{"formula": "a shorted capacitor of wurtzite Al0.67Sc0.33N (0001) between Ti-ended TiN(111) electrodes", "case": "8 cation planes thick, ordered alloy with zigzag chains of the rarer cation, rock-salt TiN strained to fit the film, single domain, with In in place of all the outermost cations at its top interface, polarized toward the top interface", "xc": "PBEsol on r2SCAN+rVV10 geometries", "remark": "the same calculation in HSE06 missed its lab check; the electrode is strained by up to 5.6%; an interface reacted", "electron barrier (interface that the polarization points away from) [eV]": 0.33, "electron barrier (interface that the polarization points toward) [eV]": 0.86, "hole barrier (interface that the polarization points away from) [eV]": 2.40, "hole barrier (interface that the polarization points toward) [eV]": 1.87}